First-principles data

strontium trisulfide (SrS3) [No. 113], element: Sr / r²SCAN, harmonic / lowest zone-center optical phonon frequency (r2SCAN, negative if imaginary): 79 cm^-1 / frequency of the top phonon branch at Γ at the r2SCAN level, ignoring LO-TO splitting: 465 cm^-1 / DFT (r2SCAN) frequency of the lowest-lying period-doubling lattice mode (imaginary taken as negative): 45 cm^-1 / wavenumber of the largest imaginary mode at the r²SCAN level (written as negative, 0 if absent): 0 cm^-1 / highest lattice vibrational frequency from the r2SCAN meta-GGA: 471 cm^-1 / average phonon frequency (r2SCAN): 196 cm^-1